Calculated properties

Formula & Space group & System & Method & Remark & Result \\
\hline
Ti2CN & I41/amd & Cl trapped at a vacancy of Ti, Cl next to 5 Ti and 4 C and 5 N, host C displaced off the lattice sites & r2SCAN & rough, from a coarse k-mesh & relaxation volume 9.5 Å3 \\
bixbyite In$_2$O$_3$ & - & nearest-neighbor $\mathrm{O_{i}}$–$\mathrm{Ga_{In}}$ pair, in its lowest form at each charge & HSE06 & not checked against measurements & relaxation volume for q = +1, E$_F$ at the VBM 1.6 Å3; relaxation volume in charge state +1 with the Fermi level at the conduction band minimum 7.5 Å3 \\
ZB GaAs & - & $\mathrm{Pt_{Ga}}$ center, in its lowest form at each charge & r2SCAN & the spin is unsure & relaxation volume for q = -1, E$_F$ at the VBM 0.0 Å3; relaxation volume in charge state -1 with the Fermi level at the conduction band minimum -17.7 Å3; lowest (most negative or least positive) strain derivative of the formation energy among defect orientations, (001) biaxial tension, charge state -1, Fermi level at the valence band maximum -38 meV/%; (dE_f/dε_∥)_max over orientations, (001) biaxial strain, tension positive, q = -1, E$_F$ = E$_{VBM}$ 19 meV/%; minimum ∂E$_{form}$/∂ε over orientations, uniaxial tension along [110] with lateral relaxation, charge state -1, Fermi level at E$_v$ -57 meV/%; formation energy change per unit tensile strain under [110] uniaxial stress, highest value over orientations, q = -1, E$_F$ at the valence band maximum 19 meV/% \\
zinc-blende GaSb & F-43m & Si on Sb's site next to a vacancy of Sb, in its lowest form at each charge & r2SCAN & not checked against measurements & relaxation volume for q = +2, E$_F$ at the VBM 13.3 Å3; relaxation volume in charge state +2 with the Fermi level at the conduction band minimum 58.5 Å3; lowest (most negative or least positive) strain derivative of the formation energy among defect orientations, (001) biaxial tension, charge state +2, Fermi level at the valence band maximum -56 meV/%; (dE_f/dε_∥)_max over orientations, (001) biaxial strain, tension positive, q = +2, E$_F$ = E$_{VBM}$ -49 meV/%; minimum ∂E$_{form}$/∂ε over orientations, uniaxial tension along [110] with lateral relaxation, charge state +2, Fermi level at E$_v$ -31 meV/%; formation energy change per unit tensile strain under [110] uniaxial stress, highest value over orientations, q = +2, E$_F$ at the valence band maximum -23 meV/% \\
diamond-cubic Ge & Fd-3m & Bi on Ge's site next to a vacancy of Ge, in its lowest form at each charge & DD-r²SCAN & - & relaxation volume for q = -2, E$_F$ at the VBM -3.2 Å3; relaxation volume in charge state -2 with the Fermi level at the conduction band minimum -18.7 Å3; lowest (most negative or least positive) strain derivative of the formation energy among defect orientations, (001) biaxial tension, charge state -2, Fermi level at the valence band maximum 2 meV/%; (dE_f/dε_∥)_max over orientations, (001) biaxial strain, tension positive, q = -2, E$_F$ = E$_{VBM}$ 28 meV/%; minimum ∂E$_{form}$/∂ε over orientations, uniaxial tension along [110] with lateral relaxation, charge state -2, Fermi level at E$_v$ -36 meV/%; formation energy change per unit tensile strain under [110] uniaxial stress, highest value over orientations, q = -2, E$_F$ at the valence band maximum 38 meV/% \\
alpha-Al$_2$O$_3$ & - & nearest-neighbor $\mathrm{Y_{Al}}$–$\mathrm{La_{Al}}$ pair, in its lowest form at each charge & DD-r²SCAN & not checked against measurements & relaxation volume for q = +2, E$_F$ at the VBM 31.4 Å3; relaxation volume in charge state +2 with the Fermi level at the conduction band minimum 47.5 Å3 \\
monoclinic HfO2 & P21/c & Ca on Hf's site next to interstitial Cu, in its lowest form at each charge & DD-r²SCAN & not checked against measurements & relaxation volume of the defect with charge 0 12.8 Å3 \\
Al$_3$V & I4/mmm & nearest-neighbor $\mathrm{Vac_{Al}}$–$\mathrm{C_{i}}$ pair, vacancy on the 4d Al site, D022 structure & r2SCAN & - & point-defect relaxation volume from a 256-site supercell calculation 1.7 Å3; shortest defect–V distance 1.94 Å; d(C–vac) 2.05 Å \\
MoSi$_2$ & I4/mmm & $\mathrm{Mo_{Si}}$ center & r2SCAN & - & point-defect relaxation volume from a 300-site supercell calculation 6.6 Å3; QTAIM charge of the Mo antisite atom 0.43 e \\
alpha-quartz SiO$_2$ & P3$_2$21 & nearest-neighbor $\mathrm{S_{O}}$–$\mathrm{P_{Si}}$ pair, in its lowest form at each charge & r2SCAN & the pair may not be bound; not checked against measurements & relaxation volume for q = +2, E$_F$ at the VBM 0.3 Å3; relaxation volume in charge state +2 with the Fermi level at the conduction band minimum 30.2 Å3 \\
4H-SiC & - & nearest-neighbor $\mathrm{Al_{Si}}$–$\mathrm{Al_{Si}}$ pair, in its lowest form at each charge & HSE06 & not checked against measurements & relaxation volume for q = -1, E$_F$ at the VBM 7.4 Å3; relaxation volume in charge state -1 with the Fermi level at the conduction band minimum 7.0 Å3; strain derivative of the defect formation energy, dE_f/dε, for biaxial tension in the (001) plane, q = -1, E$_F$ at the VBM -120 meV/%; minimum ∂E$_{form}$/∂ε over orientations, uniaxial tension along [100] with lateral relaxation, charge state -1, Fermi level at E$_v$ -81 meV/%; formation energy change per unit tensile strain under [100] uniaxial stress, highest value over orientations, q = -1, E$_F$ at the valence band maximum 20 meV/% \\
zinc-blende InP & F$\bar{4}$3m & $\mathrm{Nb_{In}}$ center, in its lowest form at each charge & DD-r²SCAN & - & relaxation volume for q = +2, E$_F$ at the VBM 0.9 Å3; relaxation volume in charge state +2 with the Fermi level at the conduction band minimum 29.0 Å3; strain derivative of the defect formation energy, dE_f/dε, for biaxial tension in the (001) plane, q = +2, E$_F$ at the VBM -4 meV/%; formation energy change per unit tensile strain under [110] uniaxial stress, q = +2, E$_F$ at the valence band maximum -2 meV/% \\
wurtzite GaN & - & nearest-neighbor $\mathrm{P_{N}}$–$\mathrm{Fe_{Ga}}$ pair, in its lowest form at each charge & r2SCAN & not checked against measurements & relaxation volume for q = -1, E$_F$ at the VBM 15.3 Å3; relaxation volume in charge state -1 with the Fermi level at the conduction band minimum 9.5 Å3; strain derivative of the defect formation energy, dE_f/dε, for biaxial tension in the (001) plane, q = -1, E$_F$ at the VBM -273 meV/%; minimum ∂E$_{form}$/∂ε over orientations, uniaxial tension along [100] with lateral relaxation, charge state -1, Fermi level at E$_v$ -99 meV/%; formation energy change per unit tensile strain under [100] uniaxial stress, highest value over orientations, q = -1, E$_F$ at the valence band maximum -89 meV/% \\
CuAu-type In$_{0.5}$Ga$_{0.5}$As & - & $\mathrm{Hg_{Ga}}$ center, an ordered alloy, in its lowest form at each charge & r2SCAN & not checked against measurements & relaxation volume for q = -1, E$_F$ at the VBM 10.3 Å3; relaxation volume in charge state -1 with the Fermi level at the conduction band minimum -5.1 Å3; strain derivative of the defect formation energy, dE_f/dε, for biaxial tension in the (001) plane, q = -1, E$_F$ at the VBM -21 meV/%; dE_f/dε under uniaxial stress ∥ [100] (tetragonal setting, tensile ε > 0, charge state -1, E$_F$ = E$_{VBM}$) -11 meV/% \\
wurtzite ZnO & - & nearest-neighbor $\mathrm{V_{Zn}}$–$\mathrm{Ga_{Zn}}$ pair, in its lowest form at each charge & DD-r²SCAN & not checked against measurements & relaxation volume for q = -1, E$_F$ at the VBM 0.0 Å3; relaxation volume in charge state -1 with the Fermi level at the conduction band minimum -2.5 Å3; strain derivative of the defect formation energy, dE_f/dε, for biaxial tension in the (001) plane, q = -1, E$_F$ at the VBM -14 meV/%; formation energy change per unit tensile strain under [100] uniaxial stress, q = -1, E$_F$ at the valence band maximum -4 meV/% \\
monoclinic ZrO$_2$ & - & nearest-neighbor $\mathrm{Y_{Zr}}$–$\mathrm{Nb_{Zr}}$ pair, in its lowest form at each charge & HSE06 & not checked against measurements & relaxation volume for q = +1, E$_F$ at the VBM 3.0 Å3; relaxation volume in charge state +1 with the Fermi level at the conduction band minimum 2.4 Å3 \\
alpha-quartz GeO$_2$ & P3$_1$21 & $\mathrm{As_{i}}$ center, in the lowest form on its migration path & PBEsol & a rival form or path lies close; not checked against measurements & relaxation volume for q = -1, E$_F$ at the VBM 34.2 Å3; relaxation volume in charge state -1 with the Fermi level at the conduction band minimum 29.2 Å3 \\
VSi2 & P6222 & O trapped at a vacancy of V, O next to 3 Si & r2SCAN & rough, from a coarse k-mesh & relaxation volume 2.9 Å3 \\
cubic ZrN & - & nearest-neighbor $\mathrm{V_{Zr}}$–$\mathrm{Cu_{Zr}}$ pair, in the lowest form on its migration path & RPBE & not checked against measurements & relaxation volume -0.6 Å3 \\
zircon-type HfSiO$_4$ & - & nearest-neighbor $\mathrm{Si_{Hf}}$–$\mathrm{P_{Si}}$ pair, in its lowest form at each charge & DD-r²SCAN & not checked against measurements & relaxation volume for q = +1, E$_F$ at the VBM -12.1 Å3; relaxation volume in charge state +1 with the Fermi level at the conduction band minimum -8.2 Å3; strain derivative of the defect formation energy, dE_f/dε, for biaxial tension in the (001) plane, q = +1, E$_F$ at the VBM 407 meV/%; minimum ∂E$_{form}$/∂ε over orientations, uniaxial tension along [100] with lateral relaxation, charge state +1, Fermi level at E$_v$ 154 meV/%; formation energy change per unit tensile strain under [100] uniaxial stress, highest value over orientations, q = +1, E$_F$ at the valence band maximum 232 meV/% \\
monoclinic Ga$_2$O$_3$ & - & nearest-neighbor $\mathrm{O_{i}}$–$\mathrm{Hf_{Ga}}$ pair, in its lowest form at each charge & r2SCAN & the pair may not be bound; not checked against measurements & relaxation volume for q = +2, E$_F$ at the VBM 14.8 Å3; relaxation volume in charge state +2 with the Fermi level at the conduction band minimum 29.2 Å3 \\
cubic BAs & F$\bar{4}$3m & nearest-neighbor $\mathrm{V_{B}}$–$\mathrm{Si_{B}}$ pair, in the lowest form on its migration path & HSE06 & not checked against measurements & relaxation volume for q = -2, E$_F$ at the VBM 11.0 Å3; relaxation volume in charge state -2 with the Fermi level at the conduction band minimum 13.2 Å3 \\
cubic CdTe & - & nearest-neighbor $\mathrm{V_{Te}}$–$\mathrm{As_{Te}}$ pair, in its lowest form at each charge & HSE06 & not checked against measurements & relaxation volume for q = +1, E$_F$ at the VBM 17.4 Å3; relaxation volume in charge state +1 with the Fermi level at the conduction band minimum 31.2 Å3; lowest (most negative or least positive) strain derivative of the formation energy among defect orientations, (001) biaxial tension, charge state +1, Fermi level at the valence band maximum -32 meV/%; (dE_f/dε_∥)_max over orientations, (001) biaxial strain, tension positive, q = +1, E$_F$ = E$_{VBM}$ -30 meV/%; minimum ∂E$_{form}$/∂ε over orientations, uniaxial tension along [110] with lateral relaxation, charge state +1, Fermi level at E$_v$ -17 meV/%; formation energy change per unit tensile strain under [110] uniaxial stress, highest value over orientations, q = +1, E$_F$ at the valence band maximum -14 meV/% \\